Calculated properties

| Formula | Case | Theory | Remark | Result |
|---|---|---|---|---|
| dehydrated a-SiO<sub>2</sub> surface carrying free OH groups (1.4 per nm²) alongside strained, exposed Si atoms | F atom (in FN; bonded to N; accepting an H bond from O) of reacted NF3 (split into FNO (with O from the slab, with no bond to the surface) and 2 × F (on Si)), adsorbed at an areal density of 0.69/nm² | PBEsol ΔSCF on r²SCAN+rVV10 geometries | its lab check passed, but had no case like this; one small patch, and a learned potential made the glass; the surface is metastable, as it has a lower form; other products may be lower; less sure, as electrons probably drifted into a level that the hole pulls down | fluorine 1s ionisation energy referred to the adsorbate-free surface's vacuum level after calibration against a single measured line 690.41 eV |
| pristine monoclinic HfO<sub>2</sub>(-111) | F atom (in F3Si; bonded to Si; one of 2 alike) of reacted SiF4 (split into F3Si (on Hf and O) and F (on Hf)), adsorbed at an areal density of 0.76/nm² | HSE06 ΔSCF on r²SCAN+rVV10 geometries | its lab check passed, but had no case like this; other products may be lower | fluorine 1s ionisation energy referred to the adsorbate-free surface's vacuum level after calibration against a single measured line 692.70 eV |
| bare W(110) surface | F atom (in F4Mo; bonded to Mo, and to W of the surface; one of 3 alike) of reacted MoF6 (split into F4Mo (on W) and 2 × F (on W)), adsorbed at an areal density of 0.88/nm² | r²SCAN ΔSCF on r²SCAN+rVV10 geometries | its lab check passed, but had no case like this; other products may be lower | BE(F 1s) relative to the Fermi edge with single-line experimental calibration 684.43 eV |
| bare RuAl(110) | F atom (in C4F3; bonded to C; F-C 1.31 Å; one of 2 alike) of reacted hexafluorobutadiene (split into 3 × F (on Al and Ru) and C4F3 (on Al and Ru)), coverage 1.00 per nm² | r²SCAN ΔSCF on r²SCAN+rVV10 geometries | its lab check passed, but had no case like this; other products may be lower | BE(F 1s) relative to the Fermi edge with single-line experimental calibration 687.48 eV |
| Si<sub>3</sub>N<sub>4</sub>(0001) (β phase, NH<sub>2</sub>: 6.0 nm⁻², NH: 6.0 nm⁻²) | F atom (bonded to Ta; accepting an H bond from N; one of 5 alike) of intact adsorbed TaF5, adsorbed at an areal density of 0.67/nm² | r²SCAN ΔSCF on r²SCAN+rVV10 geometries | its lab check passed, but had no case like this | fluorine 1s ionisation energy referred to the adsorbate-free surface's vacuum level after calibration against a single measured line 689.63 eV |
| TiN(111), with a full layer of O in the places of the next N, and H on one O in three | F atom (bonded to Hf) of intact adsorbed HfF4, coverage 1.08 per nm² | r²SCAN ΔSCF on r²SCAN+rVV10 geometries | its lab check passed, but had no case like this; an idealized termination; the hole is probably overscreened in this small cell; a charge-transfer final state, so the main line may lie higher | BE(F 1s) relative to the Fermi edge with single-line experimental calibration 685.33 eV |
| amorphous Al2O3 with 7.2 F per nm² | surface F atom (bonded to 2 Al; 0.1 Å above the adsorbate-free surface's top heavy atom) beside intact adsorbed WF6, coverage 0.90 per nm² | r²SCAN ΔSCF on r²SCAN+rVV10 geometries | its lab check passed, but had no case like this; one small patch, and a learned potential made the glass; the surface is metastable, as it has a lower form; a bond of the surface opens | fluorine 1s ionisation energy referred to the adsorbate-free surface's vacuum level after calibration against a single measured line 693.05 eV |
| Mo(110) with one threefold-site O atom per two top-layer Mo atoms (2×1 periodicity) | F atom (in F5W; bonded to W; one of 3 alike) of the adsorbed product of the step WF6 → WF5* + F*, adsorbed at an areal density of 0.89/nm² | r²SCAN ΔSCF on r²SCAN+rVV10 geometries | its lab check passed, but had no case like this; the product may have lower forms | BE(F 1s) relative to the Fermi edge with single-line experimental calibration 684.06 eV |
| (2×1)-reconstructed Si(100) surface with each dimer atom capped by one H | F atom (in F4S, which has no bond to the surface; bonded to S; F-S 1.68 Å; one of 2 alike) of reacted SF6 (split into F4S (with no bond to the surface) and 2 × F (on Si)), adsorbed at an areal density of 0.85/nm² | HSE06 ΔSCF on r²SCAN+rVV10 geometries | its lab check passed, but had no case like this; other products may be lower; less sure, as electrons probably drifted into a level that the hole pulls down | fluorine 1s ionisation energy referred to the adsorbate-free surface's vacuum level after calibration against a single measured line 690.46 eV |
| amorphous InGaZnO4 with 6.9 OH per nm² | F atom (bonded to W, and to In of the surface; one of 2 alike) of intact adsorbed WF6, coverage 0.86 per nm² | r²SCAN ΔSCF on r²SCAN+rVV10 geometries | its lab check passed, but had no case like this; one small patch, and a learned potential made the glass; the surface is metastable, as it has a lower form; a bond of the surface opens | fluorine 1s ionisation energy referred to the adsorbate-free surface's vacuum level after calibration against a single measured line 689.79 eV |
| bare Rh(111) surface | F atom (bonded to N; one of 3 alike) of intact adsorbed NF3, adsorbed at an areal density of 1.01/nm² | PBEsol ΔSCF on r²SCAN+rVV10 geometries | its lab check passed, but had no case like this; at best metastable, as a reacted form is lower | BE(F 1s) relative to the Fermi edge with single-line experimental calibration 685.48 eV |
| pristine monoclinic ZrO<sub>2</sub>(-111) | F atom (bonded to 3 Zr of the surface) of reacted F2 (split into 2 × F (on Zr)), adsorbed at an areal density of 0.75/nm² | PBEsol ΔSCF on r²SCAN+rVV10 geometries | its lab check passed, but had no case like this; other products may be lower | fluorine 1s ionisation energy referred to the adsorbate-free surface's vacuum level after calibration against a single measured line 690.30 eV |
| bare NiSi(010), in the setting Pnma, whose b is the shortest axis | F atom (bonded to W; F-W 1.83 Å; one of 2 alike) of intact adsorbed WF6, coverage 0.89 per nm² | r²SCAN ΔSCF on r²SCAN+rVV10 geometries | its lab check passed, but had no case like this; the thin slab distorts; the surface is metastable, as it has a lower form; partly dissociated, with a bond stretched by over 18%; at best metastable, as a reacted form is lower | BE(F 1s) relative to the Fermi edge with single-line experimental calibration 685.12 eV |
| bare (001) surface of C54-TiSi<sub>2</sub> | F atom (bonded to N; one of 3 alike) of intact adsorbed NF3, adsorbed at an areal density of 0.64/nm² | PBEsol ΔSCF on r²SCAN+rVV10 geometries | its lab check passed, but had no case like this; the thin slab distorts; the surface is metastable, as it has a lower form; at best metastable, as a reacted form is lower | BE(F 1s) relative to the Fermi edge with single-line experimental calibration 686.68 eV |
| Ru(0001), with a full layer of H in fcc hollows | F atom (in ClF; bonded to Cl) of reacted ClF3 (split into ClF2 (on Ru) and F (on Ru)), coverage 0.99 per nm² | PBEsol ΔSCF on r²SCAN+rVV10 geometries | its lab check passed, but had no case like this; other products may be lower | BE(F 1s) relative to the Fermi edge with single-line experimental calibration 683.29 eV |